DFT results

Q: What does r2SCAN on HSE06 geometries give for titanium substituting for hafnium paired with fluorine substituting for oxygen (TiHf–FO) in monoclinic HfO₂ (charge -1, spin 1, on the O site with 3 Hf at a mean 2.08 Å, about C1 symmetry, nucleus: O with 3 Hf at 2.09 to 2.21 Å and 1 Ti at 2.24 Å, 2.24 Å from the atom with the most spin) (remark: in a test radical the isotropic part was over 25% off the all-electron value)?
A: The isotropic ¹⁷O hyperfine coupling a is -0.68 MHz and the axial ¹⁷O hyperfine coupling b (A∥ = a + 2b) is -1.36 MHz.

Q: What does PBEsol on HSE06 geometries give for zinc substituting for aluminum paired with carbon substituting for oxygen (ZnAl–CO) in sapphire (Al₂O₃) (charge -1, spin 1, about C1 symmetry, nucleus: O with 4 Al at 1.84 to 1.97 Å, 2.71 Å from the atom with the most spin)?
A: The isotropic ¹⁷O hyperfine coupling a is -12.9 MHz, the axial ¹⁷O hyperfine coupling b (A∥ = a + 2b) is -3.47 MHz, the quadrupole coupling eQVzz/h of ¹⁷O is 2.01 MHz and the net spin on the atom (in its Voronoi cell) is 0.046 electrons.